compound; system; method; remark; Ta 4f7/2 binding energy (referenced to the Fermi level, calibrated to one measured line) [eV]; Ta 4f7/2 core-level shift with respect to the substrate line [eV]
adsorbate-free Ta (110) facet; "surface Ta atom (bonded to H and 10 Ta, and to 2 B of the adsorbate; level with the adsorbate-free surface's top heavy atom; one of 2 alike) beside reacted B2H6 (split into 2 × BH2 (on Ta) and 2 × H (on Ta)), coverage 0.81 per nm²"; RPBE ΔSCF on r2SCAN+rVV10 geometries; "its lab check passed, but had no case like this; other products may be lower"; 21.91; 0.34